Calculated properties

HSE06 run on PbIn2HgI3Cl [P1, #1], Cm ordered phase, 37% dissimilar pairs (remark: doubtful: it includes the strain energy of another functional's geometry) finished: energy relative to the Cm ordering with 42% unlike pairs = 0.841 meV per atom